{"compound": "ilmenite-type zinc tin trioxide", "method": "r2SCAN+rVV10", "net spin moment [Bohr magnetons per atom]": 0.00}
{"compound": "MoZnAl2", "space_group": "I4/mmm", "method": "r²SCAN", "net spin moment [Bohr magnetons per atom]": 0.00}
{"compound": "IrMg₂O₆Tc", "space_group": "R3, no. 146", "method": "r²SCAN", "remark": "the magnetic order is undecided", "net spin moment [Bohr magnetons per atom]": 0.20}
{"compound": "HI₂K", "space_group": "C2/m, no. 12", "method": "r2SCANh", "net spin moment [Bohr magnetons per atom]": 0.00}